Calculated properties

[LAK on r2SCAN geometries] indium zinc oxide (amorphous, 1 In per 5 Zn), O atom (bonded to 1 In and 3 Zn; to 2 In and 2 Zn without the defect; 2.79 Å from the defect) at an O vacancy with one H 4.0 Å away (charge -1; as H on metal; the missing O was bonded to 4 Zn; the metals nearest to the vacant site are In at 1.9 Å, Zn at 2.0 Å, Zn at 2.0 Å, Zn at 2.0 Å and In at 3.2 Å) (remark: such values missed their lab check; a learned potential made the glass; it may ionize in a larger cell; metals trap two of the electrons, and in HSE06 such forms are almost never as stable as charge +1): ¹⁷O QCC (C_Q) = -2.67 MHz
[LAK on r2SCAN geometries] amorphous In-Zn oxide (In:Zn = 5:1), O atom (bonded to 4 In; 2.63 Å from the defect) at an O vacancy (charge +2; the missing O was bonded to 3 In and 1 Zn; nearest metals In at 2.2 Å, In at 2.3 Å, Zn at 2.7 Å, In at 2.7 Å and In at 3.4 Å) (remark: such values missed their lab check; a learned potential made the glass): ¹⁷O QCC (C_Q) = -1.94 MHz
[r2SCAN] In-Ga-Zn oxide (amorphous, 5:1:3 metal atomic ratio), O atom (bonded to 3 In and 1 Zn; 2.51 Å from the defect) at an O vacancy holding one H (charge +1; as H on metal; the missing O was bonded to 3 In and 1 Zn; nearest metals Zn at 1.9 Å, In at 2.1 Å, In at 2.2 Å, In at 2.8 Å and Zn at 3.0 Å) (remark: such values missed their lab check; a learned potential made the glass): ¹⁷O QCC (C_Q) = -2.46 MHz, asymmetry ηQ of the quadrupole coupling tensor = 0.58
[LAK on r2SCAN geometries] amorphous InGaZnO4 with a low mass density of 5.24 g cm⁻³, O atom (bonded to 1 In, 2 Ga and 1 Zn; 3.69 Å from the defect) at an O vacancy with one H 2.4 Å away (charge -1; as H on metal; the missing O was bonded to 1 Ga and 2 Zn; the metals nearest to the vacant site are Zn at 1.5 Å, Ga at 1.6 Å, Zn at 1.6 Å, Zn at 3.5 Å and Ga at 3.6 Å) (remark: such values missed their lab check; a learned potential made the glass; metals trap two of the electrons, and in HSE06 such forms are almost never as stable as charge +1): ¹⁷O QCC (C_Q) = 3.61 MHz
[HSE06 on r2SCAN geometries] In-Ga-Zn oxide (amorphous, 1:4:1 metal atomic ratio), O atom (bonded to 1 In and 2 Ga at 1.82 to 2.17 Å), defect-free, quenched sample 3 (remark: such values missed their lab check; a learned potential made the glass): ¹⁷O QCC (C_Q) = 4.53 MHz
[LAK on r2SCAN geometries] In-Ga-Zn oxide (amorphous, 4:2:3 metal atomic ratio), O atom (bonded to 1 In, 1 Ga and 1 Zn; 3.65 Å from the defect) at an O vacancy holding one H (charge -1; as H on metal; the missing O was bonded to 2 In and 2 Zn; nearest metals In at 1.7 Å, In at 2.1 Å, Zn at 2.3 Å, Zn at 2.3 Å and In at 3.2 Å) (remark: such values missed their lab check; a learned potential made the glass; metals trap two of the electrons, and in HSE06 such forms are almost never as stable as charge +1): ¹⁷O QCC (C_Q) = 3.60 MHz
[LAK on r2SCAN geometries] indium gallium oxide (amorphous, 3 In per 1 Ga), O atom (bonded to 4 In; 3.55 Å from the defect) at an O vacancy (charge +2; the missing O was bonded to 4 In; nearest metals In at 2.1 Å, In at 2.2 Å, In at 2.4 Å, In at 2.6 Å and In at 3.5 Å) (remark: such values missed their lab check; a learned potential made the glass; the structure isn't a minimum in HSE06): ¹⁷O QCC (C_Q) = -1.75 MHz
[LAK on r2SCAN geometries] gallium zinc oxide (amorphous, 5 Ga per 1 Zn), O atom (bonded to 2 Ga and 1 Zn; 3.70 Å from the defect) at an O vacancy with one H 3.9 Å away (charge -1; as H on metal; the missing O was bonded to 2 Ga and 2 Zn; the metals nearest to the vacant site are Ga at 1.4 Å, Ga at 1.7 Å, Ga at 2.1 Å, Ga at 3.0 Å and Ga at 3.6 Å) (remark: such values missed their lab check; a learned potential made the glass; metals trap two of the electrons): ¹⁷O QCC (C_Q) = 5.41 MHz
[LAK on r2SCAN geometries] gallium zinc oxide (amorphous, 1 Ga per 5 Zn), O atom (bonded to 4 Zn; 3.85 Å from the defect) at interstitial H (charge +1; as a hydroxyl; nearest metals Zn at 2.4 Å, Zn at 2.4 Å, Zn at 2.5 Å, Zn at 2.6 Å and Zn at 2.8 Å) (remark: such values missed their lab check; a learned potential made the glass; includes a lasting rearrangement of the glass): ¹⁷O QCC (C_Q) = -1.62 MHz
[r2SCAN] In-Ga-Zn oxide (amorphous, 3:2:1 metal atomic ratio), O atom (bonded to 3 In and 1 Ga at 1.99 to 2.28 Å), defect-free, quenched sample 8 (remark: such values missed their lab check; a learned potential made the glass; the sign means little, as η is near 1): ¹⁷O QCC (C_Q) = 3.13 MHz, asymmetry ηQ of the quadrupole coupling tensor = 1
[r2SCAN] In-Ga-Zn oxide (amorphous, 1:3:2 metal atomic ratio), O atom (bonded to 1 In, 1 Ga and 1 Zn at 1.82 to 2.24 Å), defect-free, quenched sample 6 (remark: such values missed their lab check; a learned potential made the glass): ¹⁷O QCC (C_Q) = 2.73 MHz, asymmetry ηQ of the quadrupole coupling tensor = 0.80
[HSE06 on r2SCAN geometries] gallium zinc oxide (amorphous, 2 Ga per 1 Zn), O atom (bonded to 2 Ga and 2 Zn; 2.76 Å from the defect) at interstitial H (charge -1; as H on metal; nearest metals Ga at 1.5 Å, Zn at 2.4 Å, Ga at 2.5 Å, Ga at 2.9 Å and Ga at 3.3 Å) (remark: such values missed their lab check; a learned potential made the glass; usually not the lowest form at this charge): ¹⁷O QCC (C_Q) = 2.55 MHz